When a neutral Al-on-Pt antisite in Rh2PtAl (I-4m2) (32-atom cell) is calculated with HISS, the electronic DOS in a window of about ±0.4 eV centered on the Fermi energy is 0.534 states/eV per atom.
When In₃PdSc₄ (P4/mmm, No. 123) is calculated with HSE06, the electronic DOS in a window of about ±0.4 eV centered on the Fermi energy is 0.539 states/eV per atom.
We ran PBEsol on Cu₂Ag₈Mn (C2/m, No. 12) and found that its electronic DOS in a window of about ±0.4 eV centered on the Fermi energy is 0.322 states/eV per atom, its spin polarisation near the Fermi level is -14.36 % and its maximum local spin moment is 4.058 μB.
We ran AM05 on LaCoNi (P-6m2) and found that its electronic DOS in a window of about ±0.4 eV centered on the Fermi energy is 1.331 states/eV per atom.
We ran SG4 on Co₆Nb₅Ta₂ (R-3m, No. 166) and found that its electronic DOS in a window of about ±0.4 eV centered on the Fermi energy is 1.104 states/eV per atom.
When a Ga_{B} center (site 1 of 2) in ordered Ta₀.₅Nb₀.₅FeB (Amm2, No. 38) (1/10 substitution) is calculated with PBEsol, the electronic DOS in a window of about ±0.4 eV centered on the Fermi energy is 0.442 states/eV per atom, the spin polarisation near the Fermi level is -12.17 %, the net magnetic moment of the simulation cell (spin only) is 19.34 μB and the maximum local spin moment is 2.254 μB.
We ran LDA on a V_{Cu}× center in CuTiSb (I4/mmm, No. 139) (periodic cell with 30 atoms) and found that its electronic DOS in a window of about ±0.4 eV centered on the Fermi energy is 0.645 states/eV per atom.
When Ti₂Ba₂O₅ (P4/mmm, No. 123) is calculated with HSE06, the electronic DOS in a window of about ±0.4 eV centered on the Fermi energy is 0.261 states/eV per atom.